With DFT-HSE06, we obtain for CaCl2·H2O [Pnma] a calculated electronic band gap of 6.75 eV.

With DFT-HSE06, we obtain for Cs4HBrCl2 [P2/m, no. 10] a calculated electronic band gap of 4.30 eV.

With DFT-HSE06, we obtain for CuNiP2O7 [P-1, no. 2] a calculated electronic band gap of 3.93 eV.

Calculations on AgBiSnSe3 [P21/m, no. 11] with DFT-HSE06 yield a calculated electronic band gap of 1.25 eV.

Calculations on Ba(NH3)2Br2 [R-3m, no. 166] with DFT-HSE06 yield a calculated electronic band gap of 5.60 eV.

With DFT-HSE06, we obtain for Mn2TeO6 [Pbcm, no. 57] a calculated electronic band gap of 1.66 eV.

With r²SCAN+U, we obtain for CsMnCrF6 [P312, no. 149] a calculated electronic band gap of 3.63 eV.

With DFT-HSE06, we obtain for Sr3CoRu2O9 [P-3m1, no. 164] a calculated electronic band gap of 1.56 eV.

Calculations on K4RhIr3S8 [R-3m, no. 166] with DFT-HSE06 yield a calculated electronic band gap of 1.98 eV.

Calculations on SrCo2O4 [P21/m, no. 11] with DFT-HSE06 yield a calculated electronic band gap of 2.71 eV.

Calculations on K3CuCl5 [I422, no. 97] with r²SCAN+U+rVV10 yield a calculated electronic band gap of 1.09 eV.

Calculations on Li2CrO2F [P-3m1, no. 164] with DFT-HSE06 yield a calculated electronic band gap of 5.17 eV.

Calculations on HgSnF6 [R-3, no. 148] with DFT-HSE06 yield a calculated electronic band gap of 4.51 eV.

With GW (G0W0@r²SCAN), we obtain for ZnAu2F8 [P21/c] a calculated electronic band gap of 5.46 eV.

With DFT-HSE06, we obtain for Sr2CaSnS4 [P2/m, no. 10] a calculated electronic band gap of 2.45 eV.

Calculations on Ti4Nb4Pt [Fmmm, no. 69] with DFT-r2SCAN yield a calculated electronic band gap of 0.00 eV.